{"formula": "Nb adatom on Cu(110)", "xc": "transition-state theory on PBEsol with r2SCAN+rVV10's prefactor", "remark": "the same calculation in r2SCAN+rVV10 missed its lab check on barriers; the adatom is metastable, as it's lower once it enters or rearranges the surface; functionals disagree on its spin; the prefactor is assumed, and may be tenfold off", "rate per path of exchange with a surface atom (25 °C) [s⁻¹]": 1.3e+10, "rate per path of exchange with a surface atom (100 °C) [s⁻¹]": 3.6e+10}
{"formula": "wurtzite AlN", "sg": "P63mc", "case": "Y on Al's site, charge +1, spin 1/2, about Cs symmetry, nucleus: Y with 5 N at 2.14 to 2.84 Å, part of the defect, 2.21 Å from the atom with the most spin", "xc": "r2SCAN on HSE06 geometries", "net spin on the atom (in its Voronoi cell) [electrons]": 0.049}
{"formula": "amorphous indium-gallium oxide (1:2 In:Ga)", "case": "O atom (bonded to 3 Ga; 3.09 Å from the defect) at interstitial H (charge +1; as a hydroxyl; nearest metals Ga at 2.3 Å, Ga at 2.5 Å, Ga at 2.6 Å, In at 2.8 Å and In at 2.9 Å)", "xc": "HSE06 on r2SCAN geometries", "remark": "such values missed their lab check; a learned potential made the glass", "quadrupole coupling C_Q of ¹⁷O [MHz]": 5.60}
{"formula": "intermediate in the gas-phase formation of RhH(CO)2 and GeH3Cl from RhCl(CO)2 and GeH4 via ligand exchange", "case": "singlet state, reacting bonds present: old Rh–Cl and new Rh–H only", "xc": "r2SCAN-D4//ωB97X-D3(BJ)", "remark": "not checked against measurements", "enthalpy at 298 K relative to the separated reactants [kJ/mol]": -75.3}
{"formula": "the reaction SiHBr3* → SiBr3* + H* on Mo/Si-terminated tetragonal MoSi2(110)", "xc": "harmonic transition-state theory on rev-vdW-DF2", "remark": "this method missed its lab check on barriers; it probably has a faster way to split; the saddle is mainly another motion than the bond's breaking", "log10 of the forward rate constant in s⁻¹ (200 °C)": 9.6, "log10 of the forward rate constant in s⁻¹ (300 °C)": 10.1, "log10 of the forward rate constant in s⁻¹ (400 °C)": 10.4, "log10 of the backward rate constant in s⁻¹ (300 °C, per site at unit coverages)": 8.7, "log10 of the reaction probability per collision from the gas (300 °C)": 0.0}
{"formula": "amorphous indium-zinc oxide (5:1 In:Zn)", "case": "O atom (bonded to 4 In; 2.98 Å from the defect) at an O vacancy holding one H (charge -1; as H on metal; the missing O was bonded to 4 In; nearest metals In at 2.0 Å, In at 2.2 Å, In at 2.3 Å, In at 2.4 Å and Zn at 3.3 Å)", "xc": "DFT-r2SCAN", "remark": "not checked against measurements; a learned potential made the glass; it may ionize in a larger cell; metals trap two of the electrons, and in HSE06 such forms are almost never as stable as charge +1; without the cell's charged background, about 0.2 eV higher per unit of positive charge; with the core hole its sign may differ", "initial-state O 1s binding-energy shift (relative to its element's mean in the defect-free film) [eV]": -0.11, "initial-state O 1s binding-energy shift (relative to the same atom without the defect) [eV]": -0.08}
{"formula": "amorphous indium-zinc oxide (1:2 In:Zn)", "case": "Zn atom (bonded to 5 O; to 4 O without the defect; 3.99 Å from the defect) at an O vacancy with one H 2.9 Å away (charge -1; as H on metal; the missing O was bonded to 1 In and 3 Zn; the metals nearest to the vacant site are Zn at 1.5 Å, Zn at 1.6 Å, Zn at 1.9 Å, In at 2.7 Å and In at 2.9 Å)", "xc": "DFT-r2SCAN", "remark": "such values missed their lab check; a learned potential made the glass; metals trap two of the electrons, and in HSE06 such forms are almost never as stable as charge +1", "quadrupole coupling C_Q of ⁶⁷Zn [MHz]": -21.1, "field-gradient asymmetry η": 0.37}
{"formula": "gas-phase abstraction reaction of Cl atoms with Zn(C2H5)2 to give Zn(CH3CH)(C2H5) and HCl", "xc": "ωB97X-D3(BJ)", "C-H distance (reacting bond in the first reactant) [Å]": 1.11, "C-H Mayer bond order (reacting bond in the first reactant)": 0.94, "Hirshfeld charge on the Zn in the first reactant [e]": 0.48, "Hirshfeld charge on the C at the reaction site in the first reactant [e]": -0.26}